Relaxed structures from a DFT study of interstitial N at the threading edge (a-type) dislocation in GaN (P63mc)

They can include metastable forms and reference structures, such as a clean host or a free molecule. Learned potentials proposed many of the starting structures, and made any amorphous part.

The defect in the perfect supercell (Ga336N337, charge -1), relaxed in r2SCAN:
673
Lattice="17.5099 -19.2996 0 20.6935 19.2996 0 0 0 10.3674" pbc="T T T"
Ga 17.467 -17.671 0.031
Ga 19.262 -14.561 0.03
Ga 20.752 -11.871 0
Ga 36.576 -1.005 0
Ga 14.33 4.593 -0.001
Ga 17.511 4.592 -0.001
Ga 20.692 4.592 -0.001
Ga 15.919 7.349 -0.001
Ga 19.101 7.348 -0.001
Ga 12.738 7.35 -0.001
Ga 14.326 10.104 -0.001
Ga 17.51 10.103 -0.001
N 15.915 -14.702 1.92
N 22.308 -14.699 1.945
N 11.128 -11.939 1.947
N 14.309 -11.935 1.946
N 17.514 -11.95 1.928
N 9.542 -9.185 1.949
N 12.725 -9.181 1.948
N 15.916 -9.189 1.945
N 19.106 -9.189 1.946
N 14.326 -6.431 1.949
N 17.511 -6.432 1.949
N 20.696 -6.431 1.95
N 1.598 -0.94 1.945
N 4.779 -0.924 1.949
N 30.245 -0.919 1.949
N 33.429 -0.922 1.946
N 3.195 1.833 1.942
N 6.375 1.838 1.949
N 28.651 1.839 1.949
N 31.835 1.84 1.945
N 35.025 1.837 1.928
N 30.232 4.599 1.948
N 33.409 4.605 1.946
N 28.643 7.355 1.949
N 17.525 -17.503 1.967
N 19.147 -14.695 1.966
N 20.718 -11.928 1.954
N 23.892 -11.941 1.95
N 22.298 -9.178 1.952
N 25.478 -9.185 1.951
N 7.956 -6.432 1.95
N 11.138 -6.428 1.95
N 23.884 -6.426 1.952
N 27.066 -6.43 1.951
N 30.247 -6.434 1.951
N 6.368 -3.678 1.95
N 9.55 -3.674 1.951
N 12.735 -3.675 1.95
N 15.919 -3.676 1.95
N 19.103 -3.676 1.951
N 22.287 -3.675 1.951
N 25.473 -3.673 1.951
N 28.655 -3.675 1.951
N 31.837 -3.678 1.95
N 7.962 -0.919 1.95
N 11.145 -0.919 1.951
N 14.328 -0.92 1.951
N 17.511 -0.92 1.952
N 20.694 -0.92 1.952
N 23.878 -0.919 1.951
N 27.062 -0.918 1.95
N 36.608 -0.948 1.954
N 9.556 1.838 1.951
N 12.738 1.837 1.952
N 15.92 1.836 1.952
N 19.102 1.836 1.952
N 22.285 1.836 1.952
N 25.468 1.837 1.951
N 7.972 4.598 1.951
N 11.15 4.595 1.952
N 14.33 4.593 1.952
N 17.511 4.592 1.952
N 20.692 4.592 1.952
N 23.873 4.593 1.952
N 27.053 4.595 1.95
N 15.92 7.349 1.952
N 19.101 7.348 1.952
N 22.283 7.349 1.952
N 9.56 7.355 1.952
N 12.739 7.351 1.952
N 25.463 7.351 1.951
N 11.148 10.11 1.952
N 14.328 10.105 1.952
N 17.51 10.103 1.952
N 20.692 10.103 1.952
N 23.874 10.105 1.951
N 27.056 10.109 1.95
N 15.917 12.858 1.952
N 19.101 12.857 1.951
N 22.285 12.858 1.951
N 25.468 12.862 1.951
N 17.506 15.608 1.952
N 20.695 15.609 1.95
N 23.88 15.613 1.95
Ga 17.518 -15.627 2.527
Ga 14.324 -15.622 2.559
Ga 20.718 -15.63 2.59
Ga 12.726 -12.861 2.584
Ga 15.916 -12.864 2.558
Ga 22.295 -12.862 2.589
Ga 19.11 -12.85 2.581
Ga 11.138 -10.105 2.587
Ga 14.322 -10.105 2.585
Ga 17.51 -10.119 2.575
Ga 20.701 -10.098 2.592
Ga 23.883 -10.105 2.59
Ga 27.065 -10.108 2.59
Ga 15.918 -7.357 2.585
Ga 19.102 -7.356 2.586
Ga 28.655 -7.351 2.59
Ga 9.548 -7.35 2.589
Ga 12.732 -7.349 2.588
Ga 22.29 -7.346 2.591
Ga 25.473 -7.349 2.59
Ga 4.777 -4.599 2.59
Ga 7.959 -4.595 2.589
Ga 11.142 -4.593 2.589
Ga 14.327 -4.597 2.588
Ga 17.511 -4.598 2.589
Ga 20.695 -4.596 2.589
Ga 23.881 -4.591 2.59
Ga 27.064 -4.593 2.59
Ga 30.247 -4.594 2.589
Ga 3.188 -1.847 2.589
Ga 6.368 -1.839 2.589
Ga 9.551 -1.837 2.59
Ga 12.736 -1.839 2.59
Ga 15.919 -1.841 2.59
Ga 19.103 -1.84 2.59
Ga 22.287 -1.839 2.59
Ga 25.472 -1.836 2.59
Ga 28.656 -1.835 2.589
Ga 31.84 -1.835 2.586
Ga 35.015 -1.849 2.592
Ga 1.611 0.902 2.59
Ga 4.78 0.917 2.586
Ga 7.962 0.919 2.589
Ga 11.145 0.918 2.59
Ga 14.328 0.917 2.591
Ga 17.511 0.916 2.591
Ga 20.694 0.917 2.591
Ga 23.878 0.918 2.59
Ga 27.063 0.92 2.589
Ga 30.249 0.922 2.586
Ga 33.437 0.925 2.575
Ga 36.602 0.905 2.582
Ga 6.378 3.678 2.589
Ga 9.557 3.676 2.59
Ga 12.738 3.674 2.591
Ga 15.92 3.673 2.591
Ga 19.102 3.673 2.591
Ga 22.284 3.674 2.591
Ga 25.467 3.675 2.59
Ga 28.649 3.677 2.588
Ga 31.831 3.679 2.585
Ga 7.966 6.435 2.59
Ga 11.147 6.432 2.591
Ga 14.328 6.431 2.591
Ga 17.511 6.43 2.591
Ga 20.693 6.43 2.591
Ga 23.875 6.431 2.59
Ga 27.057 6.433 2.589
Ga 30.239 6.436 2.587
Ga 12.736 9.188 2.591
Ga 15.919 9.187 2.591
Ga 19.102 9.187 2.591
Ga 22.284 9.187 2.591
Ga 25.467 9.188 2.59
Ga 28.649 9.191 2.589
Ga 14.326 11.944 2.591
Ga 17.509 11.943 2.591
Ga 20.693 11.943 2.59
Ga 23.877 11.944 2.59
Ga 27.06 11.946 2.59
Ga 15.916 14.698 2.591
Ga 19.101 14.698 2.59
Ga 22.286 14.698 2.59
Ga 20.695 17.452 2.589
N 14.317 -15.625 4.513
N 17.513 -15.624 4.493
N 20.717 -15.634 4.532
N 12.727 -12.861 4.535
N 15.915 -12.856 4.513
N 19.109 -12.855 4.528
N 22.294 -12.865 4.541
N 11.137 -10.105 4.539
N 14.322 -10.101 4.537
N 17.511 -10.11 4.534
N 20.7 -10.101 4.543
N 23.883 -10.106 4.542
N 27.065 -10.108 4.543
N 15.919 -7.351 4.539
N 19.104 -7.351 4.54
N 28.655 -7.352 4.543
N 9.549 -7.35 4.542
N 12.732 -7.347 4.541
N 22.29 -7.346 4.543
N 25.473 -7.349 4.543
N 4.778 -4.6 4.543
N 7.96 -4.595 4.542
N 11.143 -4.592 4.542
N 14.327 -4.594 4.542
N 17.511 -4.595 4.542
N 20.695 -4.594 4.543
N 23.88 -4.591 4.543
N 27.063 -4.594 4.543
N 30.245 -4.596 4.543
N 3.19 -1.846 4.542
N 6.372 -1.841 4.542
N 9.553 -1.838 4.543
N 12.736 -1.838 4.543
N 15.92 -1.839 4.543
N 19.103 -1.839 4.543
N 22.286 -1.838 4.543
N 25.47 -1.836 4.543
N 28.654 -1.837 4.542
N 31.837 -1.839 4.54
N 35.017 -1.847 4.543
N 1.614 0.905 4.532
N 4.786 0.914 4.54
N 7.965 0.918 4.542
N 11.147 0.918 4.543
N 14.329 0.918 4.544
N 17.511 0.917 4.544
N 20.694 0.918 4.544
N 23.877 0.918 4.543
N 27.06 0.919 4.542
N 30.244 0.919 4.539
N 33.43 0.92 4.533
N 36.605 0.909 4.528
N 6.379 3.676 4.542
N 9.558 3.675 4.543
N 12.739 3.674 4.544
N 15.92 3.674 4.544
N 19.102 3.673 4.544
N 22.284 3.674 4.544
N 25.465 3.675 4.543
N 28.647 3.676 4.541
N 31.828 3.677 4.537
N 7.966 6.434 4.543
N 11.147 6.432 4.544
N 14.329 6.431 4.544
N 17.51 6.43 4.544
N 20.692 6.43 4.544
N 23.874 6.431 4.543
N 27.056 6.433 4.542
N 30.238 6.435 4.54
N 12.736 9.188 4.544
N 15.919 9.187 4.544
N 19.101 9.186 4.544
N 22.284 9.187 4.544
N 25.466 9.188 4.543
N 28.649 9.191 4.542
N 14.326 11.944 4.544
N 17.509 11.942 4.544
N 20.693 11.942 4.543
N 23.877 11.943 4.543
N 27.06 11.946 4.543
N 15.916 14.698 4.543
N 19.102 14.698 4.542
N 22.287 14.698 4.543
N 20.697 17.454 4.541
Ga 17.518 -17.466 5.143
Ga 15.914 -14.701 5.142
Ga 19.11 -14.708 5.144
Ga 22.291 -14.704 5.183
Ga 17.509 -11.956 5.177
Ga 11.141 -11.946 5.178
Ga 14.326 -11.948 5.171
Ga 20.695 -11.947 5.181
Ga 23.88 -11.946 5.181
Ga 9.549 -9.189 5.18
Ga 12.733 -9.189 5.178
Ga 15.92 -9.195 5.176
Ga 19.1 -9.195 5.178
Ga 22.289 -9.187 5.181
Ga 25.472 -9.189 5.182
Ga 7.958 -6.433 5.181
Ga 11.142 -6.432 5.18
Ga 14.328 -6.436 5.179
Ga 17.51 -6.437 5.179
Ga 20.694 -6.435 5.181
Ga 23.881 -6.431 5.182
Ga 27.064 -6.431 5.182
Ga 30.246 -6.432 5.182
Ga 6.368 -3.677 5.181
Ga 9.551 -3.676 5.181
Ga 12.736 -3.678 5.181
Ga 15.919 -3.679 5.181
Ga 19.102 -3.679 5.181
Ga 22.286 -3.677 5.182
Ga 25.472 -3.674 5.182
Ga 28.656 -3.674 5.181
Ga 31.838 -3.674 5.181
Ga 1.595 -0.923 5.183
Ga 4.777 -0.92 5.18
Ga 7.96 -0.919 5.181
Ga 11.144 -0.92 5.181
Ga 14.328 -0.921 5.182
Ga 17.511 -0.922 5.182
Ga 20.694 -0.921 5.182
Ga 23.879 -0.92 5.182
Ga 27.064 -0.918 5.181
Ga 30.248 -0.916 5.179
Ga 33.432 -0.914 5.178
Ga 36.613 -0.919 5.181
Ga 3.19 1.836 5.182
Ga 6.37 1.838 5.18
Ga 9.553 1.837 5.181
Ga 12.737 1.836 5.182
Ga 15.919 1.835 5.183
Ga 19.102 1.835 5.183
Ga 22.286 1.836 5.182
Ga 25.47 1.837 5.181
Ga 28.656 1.839 5.179
Ga 31.842 1.84 5.176
Ga 35.027 1.845 5.177
Ga 7.964 4.596 5.181
Ga 11.146 4.594 5.182
Ga 14.329 4.593 5.183
Ga 17.511 4.592 5.183
Ga 20.693 4.593 5.183
Ga 23.876 4.593 5.182
Ga 27.059 4.595 5.181
Ga 30.243 4.596 5.178
Ga 33.429 4.596 5.171
Ga 15.919 7.35 5.183
Ga 19.102 7.349 5.183
Ga 22.284 7.35 5.182
Ga 9.554 7.353 5.182
Ga 12.737 7.351 5.183
Ga 25.467 7.351 5.181
Ga 28.65 7.352 5.18
Ga 11.145 10.11 5.182
Ga 14.327 10.107 5.183
Ga 17.51 10.107 5.183
Ga 20.693 10.107 5.182
Ga 23.876 10.107 5.182
Ga 27.059 10.108 5.181
Ga 15.918 12.864 5.182
Ga 19.102 12.864 5.182
Ga 22.285 12.863 5.182
Ga 25.469 12.864 5.181
Ga 17.51 15.62 5.181
Ga 20.694 15.621 5.181
Ga 23.878 15.62 5.181
N 17.529 -17.481 7.071
N 15.878 -14.681 7.076
N 19.129 -14.71 7.072
N 22.3 -14.701 7.134
N 17.512 -11.954 7.13
N 11.129 -11.939 7.129
N 14.312 -11.935 7.118
N 20.703 -11.942 7.127
N 23.888 -11.942 7.133
N 9.543 -9.185 7.132
N 12.726 -9.181 7.129
N 15.918 -9.19 7.129
N 19.103 -9.19 7.131
N 22.295 -9.183 7.132
N 25.476 -9.186 7.135
N 7.956 -6.431 7.134
N 11.138 -6.428 7.133
N 14.326 -6.432 7.132
N 17.511 -6.433 7.132
N 20.695 -6.432 7.134
N 23.883 -6.428 7.134
N 27.065 -6.431 7.135
N 30.247 -6.433 7.135
N 6.368 -3.677 7.134
N 9.55 -3.674 7.134
N 12.735 -3.675 7.134
N 15.919 -3.676 7.134
N 19.103 -3.676 7.134
N 22.287 -3.675 7.135
N 25.472 -3.673 7.135
N 28.655 -3.675 7.134
N 31.837 -3.677 7.134
N 1.597 -0.932 7.133
N 4.779 -0.922 7.133
N 7.962 -0.919 7.134
N 11.145 -0.919 7.135
N 14.328 -0.92 7.135
N 17.511 -0.92 7.135
N 20.694 -0.92 7.135
N 23.878 -0.919 7.135
N 27.062 -0.918 7.134
N 30.245 -0.919 7.132
N 33.429 -0.919 7.131
N 36.612 -0.928 7.127
N 3.193 1.834 7.135
N 6.374 1.837 7.133
N 9.556 1.838 7.135
N 12.738 1.837 7.135
N 15.92 1.836 7.136
N 19.102 1.836 7.136
N 22.285 1.836 7.135
N 25.468 1.837 7.134
N 28.651 1.838 7.133
N 31.837 1.839 7.129
N 35.027 1.841 7.13
N 7.97 4.597 7.133
N 11.149 4.595 7.135
N 14.33 4.593 7.136
N 17.511 4.592 7.136
N 20.692 4.592 7.136
N 23.873 4.593 7.135
N 27.053 4.595 7.133
N 30.232 4.599 7.129
N 33.411 4.602 7.118
N 15.92 7.349 7.136
N 19.101 7.348 7.136
N 22.283 7.349 7.135
N 9.559 7.354 7.135
N 12.739 7.351 7.136
N 25.463 7.351 7.134
N 28.643 7.355 7.132
N 11.148 10.11 7.135
N 14.328 10.106 7.135
N 17.51 10.104 7.136
N 20.692 10.104 7.135
N 23.874 10.106 7.135
N 27.056 10.109 7.134
N 15.918 12.86 7.134
N 19.101 12.858 7.135
N 22.285 12.859 7.134
N 25.468 12.863 7.134
N 17.508 15.613 7.132
N 20.694 15.613 7.133
N 23.879 15.615 7.133
Ga 17.468 -15.599 7.735
Ga 14.325 -15.613 7.777
Ga 20.687 -15.617 7.759
Ga 12.729 -12.862 7.763
Ga 15.91 -12.869 7.776
Ga 19.101 -12.892 7.782
Ga 22.287 -12.861 7.769
Ga 11.138 -10.105 7.769
Ga 14.32 -10.108 7.766
Ga 17.511 -10.121 7.772
Ga 20.698 -10.109 7.768
Ga 23.881 -10.106 7.772
Ga 27.064 -10.108 7.773
Ga 15.919 -7.358 7.771
Ga 19.102 -7.357 7.772
Ga 28.655 -7.351 7.774
Ga 9.548 -7.35 7.772
Ga 12.732 -7.349 7.77
Ga 22.289 -7.348 7.771
Ga 25.473 -7.349 7.773
Ga 4.776 -4.598 7.772
Ga 7.958 -4.594 7.773
Ga 11.142 -4.593 7.772
Ga 14.327 -4.597 7.772
Ga 17.511 -4.599 7.772
Ga 20.695 -4.597 7.773
Ga 23.881 -4.592 7.773
Ga 27.064 -4.593 7.773
Ga 30.247 -4.594 7.773
Ga 3.185 -1.842 7.77
Ga 6.368 -1.838 7.772
Ga 9.551 -1.837 7.773
Ga 12.735 -1.839 7.773
Ga 15.919 -1.841 7.773
Ga 19.103 -1.841 7.774
Ga 22.287 -1.839 7.774
Ga 25.472 -1.836 7.773
Ga 28.657 -1.835 7.772
Ga 31.841 -1.835 7.772
Ga 35.022 -1.84 7.768
Ga 1.584 0.923 7.758
Ga 4.776 0.919 7.773
Ga 7.96 0.919 7.773
Ga 11.145 0.918 7.774
Ga 14.328 0.917 7.774
Ga 17.511 0.916 7.774
Ga 20.694 0.917 7.774
Ga 23.878 0.918 7.774
Ga 27.063 0.92 7.772
Ga 30.25 0.922 7.771
Ga 33.439 0.926 7.772
Ga 36.635 0.934 7.781
Ga 6.373 3.678 7.77
Ga 9.555 3.676 7.773
Ga 12.738 3.674 7.774
Ga 15.92 3.673 7.775
Ga 19.102 3.673 7.775
Ga 22.284 3.674 7.774
Ga 25.467 3.675 7.773
Ga 28.649 3.677 7.771
Ga 31.832 3.681 7.766
Ga 7.964 6.435 7.772
Ga 11.146 6.432 7.774
Ga 14.328 6.431 7.775
Ga 17.51 6.43 7.775
Ga 20.693 6.43 7.774
Ga 23.875 6.431 7.774
Ga 27.057 6.433 7.772
Ga 30.239 6.435 7.769
Ga 12.736 9.189 7.774
Ga 15.919 9.187 7.774
Ga 19.101 9.187 7.774
Ga 22.284 9.187 7.774
Ga 25.467 9.189 7.773
Ga 28.649 9.191 7.771
Ga 14.326 11.945 7.774
Ga 17.509 11.944 7.774
Ga 20.693 11.944 7.773
Ga 23.877 11.944 7.773
Ga 27.06 11.946 7.773
Ga 15.918 14.701 7.772
Ga 19.101 14.7 7.772
Ga 22.286 14.7 7.772
Ga 20.691 17.459 7.769
N 16.895 -16.162 9.554
N 17.668 -14.819 9.554
N 14.205 -15.592 9.715
N 20.746 -15.62 9.719
N 22.316 -12.852 9.725
N 12.691 -12.841 9.717
N 15.831 -12.775 9.714
N 19.196 -12.724 9.721
N 11.127 -10.093 9.723
N 14.299 -10.065 9.718
N 17.508 -10.1 9.722
N 23.891 -10.098 9.726
N 27.069 -10.107 9.727
N 20.726 -10.048 9.719
N 28.655 -7.352 9.727
N 9.545 -7.344 9.725
N 12.725 -7.332 9.723
N 15.917 -7.344 9.723
N 19.103 -7.344 9.725
N 22.299 -7.327 9.724
N 25.476 -7.346 9.727
N 4.781 -4.604 9.725
N 7.959 -4.593 9.726
N 11.14 -4.587 9.725
N 14.326 -4.591 9.725
N 17.511 -4.592 9.726
N 20.695 -4.59 9.726
N 23.883 -4.585 9.726
N 27.063 -4.592 9.727
N 30.243 -4.598 9.726
N 3.2 -1.861 9.722
N 34.984 -1.895 9.719
N 6.372 -1.84 9.726
N 9.553 -1.836 9.726
N 12.736 -1.837 9.726
N 15.92 -1.837 9.727
N 19.103 -1.837 9.727
N 22.286 -1.836 9.727
N 25.47 -1.835 9.726
N 28.651 -1.838 9.726
N 31.831 -1.842 9.725
N 36.536 0.769 9.72
N 1.616 0.874 9.719
N 4.783 0.916 9.726
N 7.965 0.918 9.726
N 11.147 0.918 9.727
N 14.329 0.918 9.727
N 17.511 0.918 9.727
N 20.693 0.918 9.727
N 23.875 0.918 9.727
N 27.057 0.919 9.726
N 30.238 0.918 9.723
N 33.419 0.917 9.722
N 6.396 3.675 9.722
N 9.564 3.674 9.726
N 12.741 3.674 9.727
N 15.921 3.673 9.728
N 19.101 3.673 9.728
N 22.281 3.674 9.727
N 25.459 3.674 9.726
N 28.63 3.675 9.723
N 31.785 3.678 9.718
N 7.976 6.435 9.725
N 11.151 6.431 9.727
N 14.33 6.43 9.728
N 17.511 6.429 9.728
N 20.692 6.429 9.727
N 23.872 6.43 9.727
N 27.05 6.433 9.725
N 30.222 6.439 9.723
N 12.737 9.186 9.727
N 15.918 9.185 9.728
N 19.101 9.184 9.727
N 22.284 9.185 9.727
N 25.465 9.188 9.726
N 28.644 9.194 9.725
N 14.322 11.938 9.726
N 17.508 11.938 9.727
N 20.694 11.938 9.727
N 23.878 11.94 9.726
N 27.06 11.946 9.726
N 15.904 14.681 9.724
N 19.099 14.687 9.726
N 22.291 14.689 9.725
N 20.697 17.429 9.725
Ga 15.858 -14.668 10.332
Ga 17.502 -11.975 10.331
Ga 35.041 1.861 10.331
Ga 22.323 -14.696 10.359
Ga 11.118 -11.933 10.36
Ga 14.277 -11.903 10.357
Ga 23.897 -11.939 10.364
Ga 9.541 -9.183 10.363
Ga 12.718 -9.169 10.362
Ga 15.915 -9.192 10.356
Ga 19.101 -9.191 10.357
Ga 22.307 -9.16 10.365
Ga 25.479 -9.184 10.365
Ga 7.956 -6.43 10.364
Ga 11.137 -6.424 10.364
Ga 14.326 -6.432 10.362
Ga 17.51 -6.434 10.362
Ga 20.695 -6.431 10.363
Ga 23.887 -6.421 10.365
Ga 27.066 -6.43 10.365
Ga 30.246 -6.433 10.365
Ga 6.367 -3.676 10.364
Ga 9.549 -3.673 10.365
Ga 12.735 -3.676 10.364
Ga 15.919 -3.677 10.364
Ga 19.102 -3.677 10.365
Ga 22.287 -3.675 10.365
Ga 25.473 -3.671 10.365
Ga 28.655 -3.674 10.365
Ga 31.836 -3.677 10.363
Ga 1.605 -0.954 10.358
Ga 4.777 -0.92 10.363
Ga 7.96 -0.918 10.364
Ga 11.144 -0.919 10.365
Ga 14.328 -0.921 10.365
Ga 17.511 -0.921 10.366
Ga 20.694 -0.92 10.366
Ga 23.878 -0.919 10.365
Ga 27.063 -0.917 10.364
Ga 30.246 -0.917 10.362
Ga 33.429 -0.916 10.358
Ga 3.18 1.841 10.358
Ga 6.37 1.838 10.363
Ga 9.554 1.837 10.365
Ga 12.737 1.836 10.366
Ga 15.92 1.836 10.366
Ga 19.102 1.835 10.366
Ga 22.285 1.836 10.366
Ga 25.468 1.837 10.365
Ga 28.652 1.839 10.362
Ga 31.837 1.843 10.356
Ga 7.975 4.597 10.365
Ga 11.15 4.594 10.366
Ga 23.873 4.593 10.366
Ga 27.05 4.595 10.364
Ga 30.218 4.599 10.362
Ga 33.366 4.617 10.357
Ga 22.283 7.349 10.366
Ga 9.561 7.354 10.366
Ga 25.463 7.351 10.365
Ga 28.641 7.356 10.363
Ga 11.147 10.11 10.366
Ga 20.693 10.104 10.366
Ga 23.875 10.105 10.366
Ga 27.056 10.109 10.365
Ga 15.913 12.853 10.366
Ga 19.101 12.856 10.366
Ga 22.286 12.857 10.365
Ga 25.469 12.862 10.365
Ga 17.495 15.591 10.365
Ga 20.696 15.603 10.364
Ga 23.882 15.61 10.364
